DFT-r2SCAN predicts that Ru at the Σ7 (321)[-111] symmetric tilt grain boundary in bcc Mo (X_Mo substitutional at the GB, distance to GB plane 2.0 Å, one X atom per 0.93 nm²) (remark: this method missed its lab check) has an energy of the segregated solute minus that of the solute on a substitutional site in bulk Mo of -0.47 eV.